Simulation summary

Calculations on the vacancy-mediated jump of one Sn solute atom into an adjacent vacant Ru site in Ru (space group P6_3/mmc, no. 194) (jump vector (0.33, 0.67, 0.5) in fractional coordinates, jump length 2.64 Å) with DFT-r2SCAN (remark: not checked against measurements) yield an energy barrier E_b of 0.89 eV.